DFT results

At the rev-vdW-DF2 level, TiI4 adsorbed on Al-terminated γ-TiAl(110) precovered with 6.6 C2H5 per nm² (periodic surface cell of 1.37 square nanometres) (remark: this method missed its lab check on clean surfaces; the surface itself rearranges; the program warned about an electronic state; may include a further rebuilding of the surface) shows an adsorption energy E_ads (negative = bound) of -0.65 eV.
At the transition-state theory on HSE06-D3(BJ)//r²SCAN+rVV10 with a ωB97M-V cluster correction level, the reaction O-H* + O-PO(OMe)2* → (O)2PO(OMe)* + MeOH (later ligand exchange; following O-H* + PO(OMe)3 → O-PO(OMe)2* + MeOH; the grafted P is bonded to one O of the surface) on a-SiO2 at a surface coverage of 4.1 OH/nm² (computational cell spanning 1.45 nm^2) (remark: r2SCAN+rVV10 missed its lab check on barriers; one patch of a glass that a learned potential made) shows a common logarithm of the barrier-crossing rate coefficient in s⁻¹ at 100 °C of -20.4, a common logarithm of the barrier-crossing rate coefficient in s⁻¹ at 200 °C of -13.7, a common logarithm of the barrier-crossing rate coefficient in s⁻¹ at 300 °C of -9.4 and a common logarithm of the barrier-crossing rate coefficient in s⁻¹ at 400 °C of -6.3.
According to PBEsol ΔSCF on r²SCAN+rVV10 geometries, a C atom (in C5H5Mg; bonded to H, 2 C and Mg; one of 5 alike) of the adsorbed product of the step MgCp2 → Mg(C5H5)* + C5H5* on bare Si(100), with buckled dimers (p(2×2)) (coverage 0.85 per nm²) (remark: its lab check passed, but had no case like this; the product may have lower forms) has a C 1s binding energy (referenced to the vacuum level of the adsorbate-free surface, calibrated to one measured line) of 289.15 eV.
According to harmonic transition-state theory on optB88-vdW//rev-vdW-DF2, Pt(cyclo-C(CH2)CHCHCHCH)(CH3)3* → Pt(CH3)3* + cyclo-C(CH2)CHCHCHCH* on Pt(111) (remark: the same calculation in rev-vdW-DF2 missed its lab check on barriers; an adsorbate's ring lies on the surface, and has nearly left its metal) has a log10(kf/s⁻¹) at 200 °C of 12.6, a log10(kf/s⁻¹) at 300 °C of 12.6 and a log10(kf/s⁻¹) at 400 °C of 12.6.
At the ωB97M-V/SMD//B3LYP-D4 level, the oxidation of the Cd–Te bond in the CdTe cluster model Cd(OH)(H2O)2-TeH by Br2 in aqueous solution (3 additional explicit water molecules, 1 M etchant, stepwise oxidation) (remark: this method missed its lab check; the vibrations don't confirm a saddle; a structure keeps a stray imaginary mode; includes the metal's uptake of water; the metal may hold too few waters) shows an electronic energy of the fourth transition state relative to the separated reactants (Cd-Br forms and Cd-Te breaks) of -241.4 kJ/mol.
According to rev-vdW-DF2, the reaction Ru(PhEt)(chd)* → Ru(chd)* + PhEt* on Ru(10-15) precovered with 5.9 CO per nm² (1.69 nm² cell, PhEt: ethylbenzene, chd: 1,3-cyclohexadiene) (remark: this method missed its lab check on clean surfaces' barriers) has an Ea,app (from the gas-phase reactant) of -4.46 eV.
At the HSE06 on r²SCAN geometries level, an H atom (neighbours Ga at 1.61 Å (which has 3 O), Ga at 1.89 Å (4 O); nearest O at 2.35 and 2.60 Å) at an O vacancy holding one H (charge +1; as H on metal; the missing O was bonded to 2 Ga and 2 Zn; nearest metals Ga at 1.8 Å, Ga at 1.9 Å, Zn at 2.5 Å, Zn at 2.7 Å and Zn at 3.3 Å) in amorphous In-Ga-Zn oxide (In:Ga:Zn = 1:1:4) (remark: such values missed their lab check, which had only other elements; a learned potential made the glass; includes a lasting rearrangement of the glass) shows a ²H quadrupole coupling constant C_Q of 0.082 MHz and an electric field gradient asymmetry parameter of 0.15.
At the ωB97M-V//r²SCAN+rVV10 level, the reaction Zr(NMe3)2* + 4 F* → ZrF4(NMe3)2(g) at the added Zr atom (originally bonded to 6 F) on β-ZrF4(100) + 1 ZrF4 unit (in-plane supercell area: 1.54 nm2) (remark: not checked against measurements) shows an energy to desorb the etch product of 2.57 eV.